DFT results

According to r2SCAN+rVV10, copper antimony diselenide in P4mm has a density of electronic states g(E) within roughly 0.2 eV on either side of the Fermi level of 0.223 states/eV per atom and an average Fermi velocity of 9.527 10⁵ m/s.
According to r2SCAN, Sr2In2AlPb in P3m1 (+3.6% strain along [1-100], no Poisson relaxation) has a density of electronic states g(E) within roughly 0.2 eV on either side of the Fermi level of 0.527 states/eV per atom.
According to vdW-DF2, W4AlN5 in I4/m (at p = 3 GPa) (remark: doubtful) has a density of electronic states g(E) within roughly 0.2 eV on either side of the Fermi level of 0.207 states/eV per atom.
According to PW91, gallium telluride in Pm-3m (remark: doubtful) has a density of electronic states g(E) within roughly 0.2 eV on either side of the Fermi level of 0.601 states/eV per atom.
At the rev-vdW-DF2 level, FeNbSe4 in P2/m shows a density of electronic states g(E) within roughly 0.2 eV on either side of the Fermi level of 0.548 states/eV per atom, a spin polarization around the Fermi energy of -46.54 % and a largest local spin magnetic moment μ_spin of 0.843 Bohr magnetons.
According to PBEsol, L12 Mg3Sn has a density of electronic states g(E) within roughly 0.2 eV on either side of the Fermi level of 0.407 states/eV per atom and an average Fermi velocity of 9.573 10⁵ m/s.
According to PBEsol+D3(BJ), Au2Mg in I4/mmm has a density of electronic states g(E) within roughly 0.2 eV on either side of the Fermi level of 0.299 states/eV per atom and an average Fermi velocity of 11.32 10⁵ m/s.
According to WC, Ti3Co3GeSi2 in P-62m (at p = 6 GPa) has a density of electronic states g(E) within roughly 0.2 eV on either side of the Fermi level of 0.713 states/eV per atom.
At the r2SCAN level, CoZnSi2As2 in R3m shows a density of electronic states g(E) within roughly 0.2 eV on either side of the Fermi level of 0.434 states/eV per atom.
At the optB88-vdW level, MnCoAlSi in F-43m (+1.5% strain along [111], no Poisson relaxation) (remark: doubtful) shows a density of electronic states g(E) within roughly 0.2 eV on either side of the Fermi level of 0.693 states/eV per atom.
At the r2SCAN level, GeSi2C2Sn in Cm (+0.5% [010] uniaxial strain) shows a density of electronic states g(E) within roughly 0.2 eV on either side of the Fermi level of 0.042 states/eV per atom, a strain energy per atom of 0.213 meV per atom and a uniaxial stress σ (positive in tension) of 1.041 GPa.
At the PBEsol level, PdNiSn2 in P2_1/m shows a density of electronic states g(E) within roughly 0.2 eV on either side of the Fermi level of 0.353 states/eV per atom.
According to RPBE, AuCdPb8 in C222 (same cell size and shape as AuCdIn8) (remark: doubtful) has a density of electronic states g(E) within roughly 0.2 eV on either side of the Fermi level of 0.385 states/eV per atom.
At the PBE level, Co2AlBi in P21 (+0.5% uniaxial strain along [010]) (remark: doubtful) shows a density of electronic states g(E) within roughly 0.2 eV on either side of the Fermi level of 0.597 states/eV per atom.
At the r2SCAN level, CSi2 in P3m1 shows a density of electronic states g(E) within roughly 0.2 eV on either side of the Fermi level of 0.172 states/eV per atom.
According to LDA, L10 CoPd has a density of electronic states g(E) within roughly 0.2 eV on either side of the Fermi level of 1.256 states/eV per atom, an average Fermi velocity of 3.298 10⁵ m/s, a spin polarization around the Fermi energy of -75.60 % and a largest local spin magnetic moment μ_spin of 1.906 Bohr magnetons. Experimentally, CoPd (phase not stated) has an ordered moment of 2 μB (for Co, neutron diffraction).
According to PBEsol, Zr3VCN3 in Amm2 has a density of electronic states g(E) within roughly 0.2 eV on either side of the Fermi level of 0.408 states/eV per atom, a spin polarization around the Fermi energy of 7.15 % and a largest local spin magnetic moment μ_spin of 0.492 Bohr magnetons.
At the LAK level, VAlB4 in Pmmm shows a density of electronic states g(E) within roughly 0.2 eV on either side of the Fermi level of 0.293 states/eV per atom.
At the LAK level, cadmium tin nitride in P3m1 (same cell size and shape as ZnSnN2) shows a density of electronic states g(E) within roughly 0.2 eV on either side of the Fermi level of 0.089 states/eV per atom.
According to PBEsol, RbSrFe4As4 in C2/m (on the lattice of KSrFe4As4) has a density of electronic states g(E) within roughly 0.2 eV on either side of the Fermi level of 0.788 states/eV per atom, a spin polarization around the Fermi energy of -22.13 % and a largest local spin magnetic moment μ_spin of 0.198 Bohr magnetons.
At the WC level, Ag3Au2InSn2 in Pm (-1.6% [001] uniaxial strain) shows a density of electronic states g(E) within roughly 0.2 eV on either side of the Fermi level of 0.310 states/eV per atom.
According to PBE, ordered PtS0.5Se0.5 in P-6m2 has a density of electronic states g(E) within roughly 0.2 eV on either side of the Fermi level of 0.572 states/eV per atom.
At the optB86b-vdW level, FeNi in R-3m shows a density of electronic states g(E) within roughly 0.2 eV on either side of the Fermi level of 0.937 states/eV per atom, an average Fermi velocity of 3.395 10⁵ m/s, a spin polarization around the Fermi energy of -45.67 % and a largest local spin magnetic moment μ_spin of 2.376 Bohr magnetons. When Fe0.5Ni0.5 (alloy, Fm-3m) is measured, the ordered moment is 2.54 μB (single crystal, for Fe, 300 K, disordered, neutron scattering).
According to LDA, Hf2P in P-62m (biaxially strained by +1.5% in the (0001) plane) has a density of electronic states g(E) within roughly 0.2 eV on either side of the Fermi level of 0.825 states/eV per atom.